Calculated properties

Task: estimate the DFT-r2SCAN result for a near-interface Si dangling bond with three C back-bonds at nitrided SiO2 on polar-face 4H-SiC (0.7 Å into the 4H-SiC from interface 1, the Si face, (0001), of 4H-SiC against nitrided SiO2, Fermi level at the VBM of 4H-SiC, against H2 molecules) (remark: one site in one model; not checked against measurements).
Answer: E_f from the H-passivated site, q = +1 0.49 eV, E_f from the H-passivated site, q = 0 1.55 eV and E_f from the H-passivated site, q = -1 3.99 eV

Task: estimate the DFT-r2SCAN result for a near-interface N dangling bond back-bonded to three Ga for Si3N4 on polar GaN faces (in GaN, 1.0 Å from interface 2 (Si3N4 on N-face GaN(000-1)), E_F at the GaN VBM, referenced to molecular H2) (remark: one site in one model; not checked against measurements).
Answer: E_f from the H-passivated site, q = 0 2.28 eV and E_f from the H-passivated site, q = -1 3.20 eV

Q: What does DFT-r2SCAN give for a Ge dangling bond (backed by two Si and one Ge) near the interface of SiO2 on relaxed Si0.5Ge0.5(001) (0.5 Å into the Si0.5Ge0.5 from interface 2, Fermi level at the VBM of Si0.5Ge0.5, against H2 molecules) (remark: one site in one model; not checked against measurements)?
A: The E_f from the H-passivated site, q = +1 is 1.70 eV, the E_f from the H-passivated site, q = 0 is 0.99 eV and the E_f from the H-passivated site, q = -1 is 0.90 eV.

Task: estimate the DFT-HSE06 result for a near-interface N-Si2 dangling bond in the Si3N4/Si(111) system (3.1 Å into the a-Si3N4 layer from interface 2, E_F at E_V(Si), reference: H2 molecules) (remark: one site in one model; not checked against measurements).
Answer: E_f from the H-passivated site, q = 0 2.30 eV and E_f from the H-passivated site, q = -1 1.57 eV

Q: What does HISS give for the •Ge≡O3 defect near the GeO2/Ge(001) interface (3.6 Å into the a-GeO2 layer from interface 2, E_F at E_V(Ge), reference: H2 molecules) (remark: one site in one model; not checked against measurements)?
A: The E_f from the H-passivated site, q = 0 is 1.43 eV and the E_f from the H-passivated site, q = -1 is 2.32 eV.

Task: estimate the HISS result for a Si dangling bond (backed by three Si, a model of the Pb1 centre) near the interface of Si(001)/SiO2 interface (depth 0.7 Å in Si at interface 2, E_F at the Si valence-band maximum, relative to isolated H2 molecules) (remark: one site in one model; not checked against measurements).
Answer: E_f from the H-passivated site, q = +1 1.33 eV, E_f from the H-passivated site, q = 0 1.28 eV and E_f from the H-passivated site, q = -1 2.56 eV

Q: What does HISS give for a Si dangling bond (backed by three N) near the interface of SiO2 on Si3N4 (model 2) (2.3 Å into the amorphous Si3N4 from interface 1, Fermi level at the VBM of amorphous Si3N4, against H2 molecules) (remark: one site in one model; not checked against measurements)?
A: The E_f from the H-passivated site, q = +1 is 0.05 eV, the E_f from the H-passivated site, q = 0 is 1.87 eV and the E_f from the H-passivated site, q = -1 is 5.20 eV.

Q: What does DFT-r2SCAN give for a Si DB backed by three Si atoms near the Si(001)/HfSiO4 interface (0.6 Å into the Si from interface 2, the lower (001) face of Si against HfSiO4, Fermi level at the VBM of Si, against H2 molecules) (remark: one site in one model; not checked against measurements)?
A: The E_f from the H-passivated site, q = +1 is 1.32 eV, the E_f from the H-passivated site, q = 0 is 1.13 eV and the E_f from the H-passivated site, q = -1 is 1.73 eV.

Task: estimate the DFT-r2SCAN result for a near-interface As dangling bond in Al2O3/In0.5Ga0.5As(110) with two As-Ga back bonds and one As-In back bond (0.6 Å into the In0.5Ga0.5As from interface 1, the upper (110) face of In0.5Ga0.5As against Al2O3, Fermi level at the VBM of In0.5Ga0.5As, against H2 molecules) (remark: one site in one model; the defect moves or rebonds away from this site; not checked against measurements).
Answer: E_f from the H-passivated site, q = -1 -0.44 eV

Q: What does HISS give for a onefold-coordinated O atom bonded to a single Si near the interface of amorphous SiO2 on monolayer MoS2 (1.5 Å into the amorphous SiO2 from interface 1, Fermi level at the VBM of monolayer MoS2, against H2 molecules) (remark: one site in one model; not checked against measurements)?
A: The E_f from the H-passivated site, q = -1 is 3.45 eV.

Q: What does HISS give for a onefold-coordinated O atom bonded to a single Al near the interface of amorphous Al2O3 on monolayer WSe2 (1.2 Å into the amorphous Al2O3 from interface 2, Fermi level at the VBM of monolayer WSe2, against H2 molecules) (remark: one site in one model; the defect moves or rebonds away from this site; not checked against measurements)?
A: The E_f from the H-passivated site, q = -1 is 1.64 eV.

Task: estimate the HISS result for a Si dangling bond (backed by three Si, a centre of the Pb family) near the interface of SiO2 on Si0.75Ge0.25(110) strained to Si (1.0 Å into the Si0.75Ge0.25 from interface 1, Fermi level at the VBM of Si0.75Ge0.25, against H2 molecules) (remark: one site in one model; not checked against measurements).
Answer: E_f from the H-passivated site, q = +1 1.33 eV, E_f from the H-passivated site, q = 0 1.23 eV and E_f from the H-passivated site, q = -1 2.19 eV

Q: What does HISS give for an N dangling bond (backed by three Ga) near the interface of SiO2 on the polar faces of Al0.25Ga0.75N (1.1 Å into the Al0.25Ga0.75N from interface 2, the N face, (000-1), of Al0.25Ga0.75N against SiO2, Fermi level at the VBM of Al0.25Ga0.75N, against H2 molecules) (remark: one site in one model; the defect moves or rebonds away from this site; not converged with the cell's size; not checked against measurements)?
A: The E_f from the H-passivated site, q = +1 is 0.51 eV.

Task: estimate the DFT-r2SCAN result for an N dangling bond with three Ga back bonds close to the interface of SiO2 on (1-100) GaN (1.0 Å into the GaN from interface 1, Fermi level at the VBM of GaN, against H2 molecules) (remark: one site in one model; not checked against measurements).
Answer: E_f from the H-passivated site, q = 0 2.59 eV and E_f from the H-passivated site, q = -1 3.47 eV

Q: What does HISS give for trivalent Si center back-bonded to two Si atoms and one O atom near the interface of Si(001)/SiO2/Hf0.5Zr0.5O2 (0.5 Å into the Si from interface 4, the lower (001) face of Si against SiO2, Fermi level at the VBM of Si, against H2 molecules) (remark: one site in one model; not checked against measurements)?
A: The E_f from the H-passivated site, q = +1 is 1.08 eV, the E_f from the H-passivated site, q = 0 is 1.44 eV and the E_f from the H-passivated site, q = -1 is 2.89 eV.

Q: What does DFT-HSE06 give for Ge DB with Ge_2O backbonding near the Al2O3/Ge(001) interface (0.2 Å into the Ge from interface 2, the lower (001) face of Ge against Al2O3, Fermi level at the VBM of Ge, against H2 molecules) (remark: one site in one model; not checked against measurements)?
A: The E_f from the H-passivated site, q = +1 is 0.26 eV, the E_f from the H-passivated site, q = 0 is 0.62 eV and the E_f from the H-passivated site, q = -1 is 0.77 eV.

Task: estimate the HISS result for a Si dangling bond (backed by three Si) near the interface of Al2O3/SiO2 on Si(001) (0.5 Å into the Si from interface 1, the upper (001) face of Si against SiO2, Fermi level at the VBM of Si, against H2 molecules) (remark: one site in one model; not checked against measurements).
Answer: E_f from the H-passivated site, q = +1 1.32 eV, E_f from the H-passivated site, q = 0 1.25 eV and E_f from the H-passivated site, q = -1 2.39 eV

Task: estimate the DFT-r2SCAN result for an N dangling bond (backed by two Ga and one Al) near the interface of Si3N4 on the polar faces of Al0.25Ga0.75N (1.1 Å into the Al0.25Ga0.75N from interface 2, the N face, (000-1), of Al0.25Ga0.75N against Si3N4, Fermi level at the VBM of Al0.25Ga0.75N, against H2 molecules) (remark: one site in one model; not checked against measurements).
Answer: E_f from the H-passivated site, q = 0 2.47 eV and E_f from the H-passivated site, q = -1 3.49 eV

Q: What does HISS give for a Ge DB backed by three Ge atoms near the Ge(001)/HfO2 interface (0.4 Å into the Ge from interface 1, the upper (001) face of Ge against HfO2, Fermi level at the VBM of Ge, against H2 molecules) (remark: one site in one model; a nearby site is lower; a lower state of another sort isn't counted; not checked against measurements)?
A: The E_f from the H-passivated site, q = +1 is 0.73 eV.

Q: What does HSE06+D3(BJ) give for a onefold-coordinated O atom bonded to a single Hf near the interface of amorphous HfO2 on monolayer MoS2 (2.0 Å into the amorphous HfO2 from interface 1, Fermi level at the VBM of monolayer MoS2, against H2 molecules) (remark: one site in one model; not checked against measurements)?
A: The E_f from the H-passivated site, q = +1 is 2.13 eV, the E_f from the H-passivated site, q = 0 is 3.06 eV and the E_f from the H-passivated site, q = -1 is 3.90 eV.